Computed values

At the r2SCAN+rVV10 level, the reaction SnCl2(g) → SnCl2* (addition to dangling bonds; the Sn atom bridges the two sites) at two bonded surface atoms (bare Si and bare Si) on otherwise H-covered Si(110) (1.25 nm² cell) shows a zero-point correction to the activation barrier (from the adsorbed state) of 0.00 eV, a zero-point correction to the transition-state energy (relative to the separated reactants) of 0.02 eV and a zero-point correction to the reaction energy (from the separated reactants to the product) of 0.05 eV.
According to r2SCAN+rVV10, the etch step (*O)2SiF2 + CHF3(g) → (*O)SiF3 + *OCHF2 (CHF3 breaking the Si-O back bond; once the site has reacted with 1 HF) on α-cristobalite SiO2(101) with 4.9 F per nm² (1.63 nm² cell) has a zero-point correction to the activation barrier (from the adsorbed state) of -0.04 eV, a zero-point correction to the transition-state energy (relative to the separated reactants) of -0.02 eV, a zero-point correction to the adsorption energy before reaction of 0.02 eV and a zero-point correction to the reaction energy (from the separated reactants to the product) of 0.04 eV.